Simulation summary

isolated Sb adatom on Ta(100) by r2SCAN+rVV10 => shortest distance to an Ta atom at the transition state of the lowest-barrier hop 2.75 angstrom, h_TS of the easiest hop (zero at the clean surface's outermost atom) 2.35 angstrom, Bader charge at the transition state of the lowest-barrier hop -0.81 e, unsigned Hirshfeld spin moment of the adatom in the transition state for the easiest hop 0.00 μ_B